Simulation summary

compound; space group; system; theory; remark; isotropic ²⁹Si hyperfine coupling a [MHz]; axial ²⁹Si hyperfine coupling b (A∥ = a + 2b) [MHz]
3C-SiC; F-43m; vacancy of C next to a vacancy of C, 3C polytype, charge +1, spin 1/2, about Cs symmetry, nucleus: Si with 4 C at 1.88 to 1.90 Å, 3.06 Å from the atom with the most spin, mean of 2 alike; PBEsol on HSE06 geometries; the isotropic part lacks core polarization; -5.73; -1.25
diamond cubic Si; #227; substitutional In neighboring substitutional Ga, charge -1, spin 1/2, about C3v symmetry, nucleus: Si with 4 Si at 2.35 to 2.36 Å, 5.78 Å from the atom with the most spin, mean of 3 alike; DD-PBE0 on HSE06 geometries; the isotropic part lacks core polarization; -11.7; -1.91
alpha-quartz SiO2; P3221; B on Si's site next to N on O's site, charge -1, spin 1/2, about C1 symmetry, nucleus: Si with 4 O at 1.58 to 1.63 Å, 3.71 Å from the atom with the most spin; r2SCAN on HSE06 geometries; the isotropic part lacks core polarization; -2.31; -0.57
beta-Si3N4; -; N vacancy neighboring P incorporated on the Si sublattice, charge -3, spin 1/2, on the N site with 3 Si at a mean 1.74 Å, about Cs symmetry, nucleus: Si with 4 N at 1.62 to 1.77 Å, 3.41 Å from the atom with the most spin; PBEsol on HSE06 geometries; "its atoms moved far from the named sites; the isotropic part lacks core polarization"; 7.11; -0.38